DFT-r2SCAN predicts that Sr2CaWO6 (C2/m) has a mean interatomic distance between strontium and its 12 nearest neighbouring atoms of 2.930 Å.